According to transition-state theory on HSE06-D3(BJ)//r²SCAN+rVV10, dimethylbis(methylcyclopentadienyl)hafnium adsorbed on amorphous SiO2 with 4.1 OH per nm² (1.45 nm² cell) (remark: not checked against measurements; one patch of a glass that a learned potential made; the slab has a lower form) has a k_B T² d ln k_des/dT for molecular desorption at 250 °C of 1.10 eV, a 150 °C rate constant for desorption as the intact molecule, as log10(k/s⁻¹) of 4.2, a 250 °C rate constant for desorption as the intact molecule, as log10(k/s⁻¹) of 6.7, a 350 °C rate constant for desorption as the intact molecule, as log10(k/s⁻¹) of 8.4 and a 450 °C rate constant for desorption as the intact molecule, as log10(k/s⁻¹) of 9.6.